orthorhombic Ca5TaN4F2 in Amm2
functional: DFT-r2SCAN
closest Ta–N contact distance: 1.95 Å
closest Ca–N contact distance: 2.27 Å
closest Ca–F contact distance: 2.36 Å

Ca4DyO(BO3)3 in Cm, at 300 K
functional: DFT-r2SCAN
b-axis lattice thermal conductivity: 1.5 W m⁻¹ K⁻¹
lattice part of the thermal conductivity along c: 2.1 W m⁻¹ K⁻¹

trigonal CsCr(SeO4)2 in P-3
functional: r2SCAN + spin-orbit coupling
Cr orbital magnetic moment (spin quantization axis along [−0.05 0.05 1]): -0.029 μB
Cr orbital magnetic moment (spin quantization axis along [1 0.03 0.02]): -0.027 μB

monoclinic CaLaIrGe2 in C2/m, 193Ir Mössbauer parameters
functional: DFT-r2SCAN
nuclear quadrupole splitting of Ir: 6.28 mm/s
electric field gradient (EFG) V_zz at iridium nuclei: 40.4 ×10²¹ V/m²
Ir quadrupolar asymmetry parameter η_Q: 0.21

orthorhombic NbIrPd in Cmcm
functional: DFT-r2SCAN
electric field gradient (EFG) V_zz at iridium nuclei: 23.2 ×10²¹ V/m²
Ir quadrupolar asymmetry parameter η_Q: 0.07

orthorhombic Ag2SnTe3 in Cmc21
functional: r2SCAN+rVV10
root-mean-square displacement of Ag along one axis at 298 K: 0.204 Å
root-mean-square displacement of Sn along one axis at 298 K: 0.132 Å
root-mean-square displacement of Te along one axis at 298 K: 0.154 Å

tetragonal Rb5AuF8 in I-4
functional: DFT-r2SCAN
electric field gradient (EFG) V_zz at gold nuclei: -16.9 ×10²¹ V/m²
Au quadrupolar asymmetry parameter η_Q: 0.00
magnitude of C_Q(Au): 223 MHz
highest nuclear quadrupole resonance frequency of gold: 112 MHz

monoclinic Ag2ZrF7 in C2/c
functional: r2SCAN shifted to the HSE06 gap
direct-transition absorption coefficient α(589 nm): 7.0 per μm
theoretical maximum power conversion efficiency of a 0.5 μm thick solar cell from direct absorption: 19.4 %

HfNiAl in P-62m, neutral Hf vacancy, Hf-rich
functional: DFT-r2SCAN
remark: ends as Ni on Hf's site beside a vacancy of Ni
E_f: 3.4 eV

Sc4Au2ZnGa in R-3m, 197Au Mössbauer spectrum
functional: DFT-r2SCAN
nuclear quadrupole splitting of Au: 0.21 mm/s
electric field gradient (EFG) V_zz at gold nuclei: 2.01 ×10²¹ V/m²
Au quadrupolar asymmetry parameter η_Q: 0.00

SrSnO3 in Imma, Sn vacancy, in the growth that favours it most
functional: r2SCAN with HSE06 band edges
remark: The perfect crystal gains by a distortion that a defect or a carrier set off in another calculation, so it is probably unstable at 0 K, and these numbers are for the undistorted form
formation energy in the -3 charge state with the Fermi level at the valence band maximum: 11.62 eV
formation energy in the -4 charge state with the Fermi level at the valence band maximum: 13.47 eV

Y2CrO6 in I-42m
functional: DFT-r2SCAN
m*_pol (electron): 4.0 mₑ